How well do first-principles methods describe RbCdF3 (Pm-3m)?

Poisson's ratio
- calculated, PBE: 0.318
- calculated, SevenNet-0 (machine-learned potential): 0.32
- calculated, RPBE: 0.327
- lab: 0.316 (cubic perovskite, 298 K, Hill average of single-crystal elastic constants, ultrasonic pulse)

Transverse speed of sound
- calculated, SevenNet-0 (machine-learned potential): 2.189 km/s
- calculated, RPBE: 2.021 km/s
- calculated, PBE: 2.216 km/s
- lab: 2.274 km/s (perovskite (cubic), 298 K, Hill average from single-crystal constants, ultrasonic pulse)

Longitudinal speed of sound
- calculated, SevenNet-0 (machine-learned potential): 4.253 km/s
- calculated, PBE: 4.29 km/s
- calculated, RPBE: 3.982 km/s
- lab: 4.387 km/s (perovskite (cubic), 298 K, Hill average from single-crystal constants, ultrasonic pulse)